DFT results

We ran r2SCAN-D4//ωB97X-D3(BJ) on the gas-phase reaction Si(CH3)3(OCH3) + SiH(NH2)3 → SiH(CH3)3 + Si(NH2)3(OCH3) (second reactant: a molecular model of a hydride on nitride; surface modeled: silicon nitride) (remark: not checked against measurements) and found that its activation enthalpy at 298 K (from separated reactants, singlet path) is 100.1 kJ/mol.
We ran PBE0-D3(BJ) on the gas-phase reaction AlH2(SH) → AlH + H2S (remark: not checked against measurements) and found that its activation enthalpy at 298 K (one step) is 262.9 kJ/mol and its activation entropy at 298 K and 1 bar (one step) is 9 J/(mol K).
When the gas-phase reaction Zn(OEt)2 + H2S → Zn(OEt)(SH) + EtOH is calculated with ωB97M(2)//PBE0-D3(BJ) (remark: not checked against measurements; the reactants first form a complex; the barrier from the reactants' complex may be much higher), the activation enthalpy at 298 K (one step, from separated reactants) is -15.6 kJ/mol.
When the gas-phase reaction SnMe(NMe2)3 + H2O → Sn(NMe2)3(OH) + CH4 is calculated with ωB97M(2)//PBE0-D3(BJ) (remark: not checked against measurements; the barrier from the reactants' complex may be much higher), the activation enthalpy at 298 K (one step, from separated reactants) is 133.6 kJ/mol.
We ran ωB97M-V//ωB97X-D3(BJ) on the gas-phase abstraction Pt(CH3)2(cod) + OH → Pt(cyclo[CH2CH2CHCHCH2CHCHCH])(CH3)2 + H2O (cod: 1,5-cyclooctadiene) (remark: this method missed its lab check on activation energies) and found that its activation enthalpy at 298 K (from separated reactants, doublet path) is -16.0 kJ/mol.
When the gas-phase reaction Be(OiPr)2 → Be(OH)(OiPr) + propene is calculated with ωB97M(2)//PBE0-D3(BJ) (remark: not checked against measurements), the activation enthalpy at 298 K (one step) is 264.2 kJ/mol.
We ran ωB97M-V//PBE0-D3(BJ) on the gas-phase reaction SnCl3(NiPr2) → SnHCl3 + iPrN=CMe2 (remark: not checked against measurements) and found that its activation enthalpy at 298 K (one step) is 206.7 kJ/mol, its Gibbs energy of activation at 298 K and 1 bar (one step) is 210 kJ/mol, its Gibbs energy of activation at 500 K and 1 bar (one step) is 211 kJ/mol and its Gibbs energy of activation at 700 K and 1 bar (one step) is 212 kJ/mol.
We ran r2SCAN-D4//PBE0-D3(BJ) on the gas-phase reaction Y(OiPr)3 + H2O → Y(OH)(OiPr)2 + iPrOH (remark: not checked against measurements; the saddle lies below the separated products; the reactants first form a complex; the barrier from the reactants' complex may be much higher) and found that its activation enthalpy at 298 K (one step, from separated reactants) is -88.8 kJ/mol.
When the gas-phase reaction Ta(NEt2)5 → Ta(NHEt)(NEt2)4 + C2H4 is calculated with PBE0-D3(BJ) (remark: not checked against measurements), the activation enthalpy at 298 K (one step) is 281.8 kJ/mol and the activation entropy at 298 K and 1 bar (one step) is -7 J/(mol K).
When the gas-phase reaction ZnH(NEt2) → ZnH(NHEt) + C2H4 is calculated with r2SCAN-D4//PBE0-D3(BJ) (remark: not checked against measurements), the activation enthalpy at 298 K (one step) is 261.2 kJ/mol.
When the gas-phase reaction TeMe2 + NH3 → TeMe(NH2) + CH4 is calculated with PBE0-D3(BJ) (remark: not checked against measurements; the barrier from the reactants' complex may be much higher), the activation enthalpy at 298 K (one step, from separated reactants) is 261.4 kJ/mol and the activation entropy at 298 K and 1 bar (one step, from separated reactants) is -146 J/(mol K).
When the gas-phase reaction AlH2Et → AlH3 + C2H4 is calculated with r2SCAN-D4//PBE0-D3(BJ) (remark: the same calculation in ωB97M-V missed its lab check; the saddle lies below the separated products), the activation enthalpy at 298 K (one step) is 99.2 kJ/mol.
We ran ωB97M(2)//PBE0-D3(BJ) on the gas-phase reaction Pt(MeCp)(CH3)3 → Pt(MeCp)(CH3) + C2H6 (remark: the same calculation in ωB97M-V missed its lab check on main-group barriers) and found that its activation enthalpy at 298 K (one step) is 199.4 kJ/mol.
We ran ωB97M(2)//PBE0-D3(BJ) on the gas-phase reaction In(OEt) → In(OH) + C2H4 (remark: not checked against measurements) and found that its activation enthalpy at 298 K (one step) is 257.8 kJ/mol.
When the gas-phase reaction Ta(CH3)3Cl2 → Ta(CH2)(CH3)Cl2 + CH4 is calculated with RPBE//PBE0-D3(BJ) (remark: the same calculation in ωB97M-V missed its lab check on main-group barriers), the activation enthalpy at 298 K (one step) is 148.1 kJ/mol.
When the gas-phase reaction SiH3(StBu) → SiH3(SH) + Me2C=CH2 is calculated with CCSD(T)//PBE0-D3(BJ) (remark: not checked against measurements), the activation enthalpy at 298 K (one step) is 233.0 kJ/mol.
When the gas-phase addition MoOF4 + H2 → MoH(OH)F4 is calculated with CCSD(T)//ωB97X-D3(BJ) (remark: not checked against measurements; its basis overbinds saddles with such heavy atoms, so the barrier is probably too low), the activation enthalpy at 298 K (from separated reactants, singlet path) is 234.0 kJ/mol.
We ran PBE0-D3(BJ) on the gas-phase reaction Ti(iPr)(OMe)3 → TiH(OMe)3 + propene (remark: not checked against measurements) and found that its activation enthalpy at 298 K (one step) is 147.6 kJ/mol and its activation entropy at 298 K and 1 bar (one step) is -18 J/(mol K).
We ran CCSD(T)//PBE0-D3(BJ) on the gas-phase reaction Y(NMe2)3 + NH3 → Y(NH2)(NMe2)2 + HNMe2 (remark: not checked against measurements; the saddle lies below the separated products; the reactants first form a complex; the barrier from the reactants' complex may be much higher) and found that its activation enthalpy at 298 K (one step, from separated reactants) is -57.9 kJ/mol.
We ran ωB97M(2)//PBE0-D3(BJ) on the gas-phase reaction Mo(OiPr)6 + H2O → Mo(OH)(OiPr)5 + iPrOH (remark: not checked against measurements; the barrier from the reactants' complex may be much higher) and found that its activation enthalpy at 298 K (one step, from separated reactants) is 65.2 kJ/mol.
We ran optB88-vdW//PBE0-D3(BJ) on the gas-phase reaction Al(CH3CH(CH2)CH3)2(dmap) → AlH(CH3CH(CH2)CH3)(dmap) + CH3C(CH2)CH3 (dmap: 1-dimethylamino-2-propoxide) (remark: the same calculation in ωB97M-V missed its lab check on main-group barriers) and found that its activation enthalpy at 298 K (one step) is 150.7 kJ/mol.
We ran PW6B95-D3(BJ)//ωB97X-D3(BJ) on the gas-phase reaction NH3 + Si(OCH3)(OSiH3)3 → Si(OH)(OSiH3)3 + CH3NH2 (second reactant: a molecular model of a methoxy group; surface modeled: silica) (remark: not checked against measurements) and found that its activation enthalpy at 298 K (from separated reactants, singlet path) is 282.7 kJ/mol.
When the gas-phase reaction HfMe4 + H2O → HfMe3(OH) + CH4 is calculated with PBE0-D3(BJ) (remark: not checked against measurements; a structure keeps a stray imaginary mode; the reactants first form a complex; the barrier from the reactants' complex may be much higher), the activation enthalpy at 298 K (one step, from separated reactants) is -12.7 kJ/mol and the activation entropy at 298 K and 1 bar (one step, from separated reactants) is -147 J/(mol K).
We ran PBE0-D3(BJ)//ωB97X-D3(BJ) on the gas-phase addition MoO2(acac)2 + H2O → MoO(acac)2(OH)2 (acac: acetylacetonate) (remark: not checked against measurements) and found that its activation enthalpy at 298 K (from separated reactants, singlet path) is 107.1 kJ/mol.
When the gas-phase silylation CoCp2 + SiH4 → Co(SiH3)Cp + CpH is calculated with PBE0-D3(BJ)//ωB97X-D3(BJ) (remark: not checked against measurements; the saddle lies below the separated products; part of the path wasn't followed, so the barrier may be higher), the activation enthalpy at 298 K (from separated reactants, doublet path) is 104.5 kJ/mol.
When the gas-phase reaction HfCl3(NEtMe) → HfCl3(NHMe) + C2H4 is calculated with ωB97M-V//PBE0-D3(BJ) (remark: not checked against measurements), the activation enthalpy at 298 K (one step) is 328.5 kJ/mol, the Gibbs energy of activation at 298 K and 1 bar (one step) is 328 kJ/mol, the Gibbs energy of activation at 500 K and 1 bar (one step) is 329 kJ/mol and the Gibbs energy of activation at 700 K and 1 bar (one step) is 329 kJ/mol.
We ran ωB97M-V//ωB97X-D3(BJ) on the gas-phase reaction MoF₅ + HCl → MoClF₄ + HF (remark: this method missed its lab check on activation energies) and found that its activation enthalpy at 298 K (from separated reactants, doublet path) is 1.7 kJ/mol.
We ran ωB97M(2)//PBE0-D3(BJ) on the gas-phase reaction Si(OMe)3(OEt) → SiH(OMe)3 + MeCHO (remark: not checked against measurements) and found that its activation enthalpy at 298 K (one step) is 305.0 kJ/mol.
When the gas-phase reaction IrO2 → Ir + O2 is calculated with RPBE//PBE0-D3(BJ) (remark: the same calculation in ωB97M-V missed its lab check on main-group barriers; the saddle lies below the separated products), the activation enthalpy at 298 K (one step) is 438.6 kJ/mol.
We ran ωB97M-V//PBE0-D3(BJ) on the gas-phase reaction AlH2(OiPr) → AlH3 + Me2CO (remark: not checked against measurements; the saddle lies below the separated products) and found that its activation enthalpy at 298 K (one step) is 126.3 kJ/mol, its Gibbs energy of activation at 298 K and 1 bar (one step) is 128 kJ/mol, its Gibbs energy of activation at 500 K and 1 bar (one step) is 128 kJ/mol and its Gibbs energy of activation at 700 K and 1 bar (one step) is 129 kJ/mol.
We ran r2SCAN-D4//PBE0-D3(BJ) on the gas-phase reaction Sc(NMe2)3 + NH3 → Sc(NH2)(NMe2)2 + HNMe2 (remark: not checked against measurements; the saddle lies below the separated products; the reactants first form a complex; the barrier from the reactants' complex may be much higher) and found that its activation enthalpy at 298 K (one step, from separated reactants) is -58.4 kJ/mol.
We ran CCSD(T)//ωB97X-D3(BJ) on the gas-phase oxygen transfer MoO2Cl2 + CO → MoOCl2 + CO2 (remark: the same calculation in ωB97M-V missed its lab check on activation energies; its basis overbinds saddles with such heavy atoms, so the barrier is probably too low) and found that its activation enthalpy at 298 K (from separated reactants, triplet path) is 284.0 kJ/mol.